Calculated properties

MoW8 (110) surface [I4/mmm], 20.0 Å film; r²SCAN; work function: 4.9 eV
O3-NaTiS2 [R-3m], (11-20) surface, 3.5 Å film; r²SCAN; work function: 3.7 eV
As2CsRu2 (101) surface [I4/mmm], 7.7 Å film; r²SCAN; work function: 3.8 eV
Au4Si [I-42m], (110) surface, 4.0 Å film; GGA-PBEsol (remark: doubtful); work function: 4.8 eV